Calculated properties

| crystal | system | functional | remark | net W loading per cycle at T = 100 °C [atoms/nm²] |
|---|---|---|---|---|
| thermal W ALD on W(110) with WOCl4 as precursor and AlH3(N(CH3)3) as co-reactant | doses: 10 Pa for 2 s then 100 Pa for 10 s, with 5 s purges | a mean-field microkinetic model on rev-vdW-DF2 (worse than guessing on published processes) | this model missed its lab check; some by-products' volatility is assumed; saturation is unsure, as dense layers rebuild the surface; no growth of W, with solid AlN favoured; that may be false, as this functional puts deposition too far uphill; the co-reactant alone keeps depositing its own metal; a gap in growth may be false, as a full layer can jam in the model | 0.00 |